magnesium vanadium oxide (Mg6VO8) (space group #225) by HSE06 -> theoretical energy gap 2.76 eV
lanthanum nitride (La3N2) (space group #164) by HSE06 -> theoretical energy gap 0.00 eV
lanthanum platinum antimonide (LaPtSb) (space group #156) by HSE06 -> theoretical energy gap 0.00 eV
GaCdSbSe (space group #160) by GW (G0W0 from r2SCAN) -> theoretical energy gap 1.05 eV
LaY5Al3 (space group P-62m) by r²SCAN -> theoretical energy gap 0.00 eV
strontium hafnium oxide (Sr6HfO8) (space group #225) by GW (G0W0 from r2SCAN) -> theoretical energy gap 5.79 eV
potassium gallium chloride (KGa2Cl7) (space group #33) by r2SCAN+rVV10 -> theoretical energy gap 4.90 eV
NaCO2Br (space group #12) by HSE06 -> theoretical energy gap 5.30 eV
PdTiSe2 (space group P21/c) by r2SCAN+rVV10 -> theoretical energy gap 0.00 eV
Cs2LiCuH4 (space group Fddd) by HSE06 -> theoretical energy gap 3.06 eV
rubidium calcium magnesium bromide (Rb2CaMgBr6) (space group #225) by HSE06 -> theoretical energy gap 5.28 eV
strontium magnesium palladium germanide (SrMgPd2Ge2) (space group #164) by HSE06 -> theoretical energy gap 0.00 eV